Calculated properties

| compound | symmetry | case | theory | distance between the boron and carbon atoms in the most energetically favorable arrangement found [angstrom] |
|---|---|---|---|---|
| Ru | P63/mmc | B-C pair (interstitial B and interstitial C), 96-site supercell | r²SCAN | 4.28 |